Computed values

crystal & space group & functional & remark & computed part of the gap that surface states fill [eV] & computed reach of filled surface states into the gap [eV] & computed reach of empty surface states into the gap [eV] \\
\hline
Sr2CaAl2As2P2 & C2/c, no. 15 & a search for surface states (r2SCAN) & may differ on a face or cut of like energy & 0.00 & 0.00 & 0.00 \\